DFT (r2SCAN) predicts that Sr3Nb5O15 [C2/m] has a density of 5.12 g/cc, a decomposition energy ΔEd (compound minus competing phases) of 28 meV/atom, an E_coh of 6.59 eV atom⁻¹ and a density of states at the Fermi level of 0.16 per eV per atom.
DFT (r2SCAN) predicts that MgBF5 [C2/c, no. 15] has a density of 2.67 g/cc, a decomposition energy ΔEd (compound minus competing phases) of 16 meV/atom and an E_coh of 5.12 eV atom⁻¹.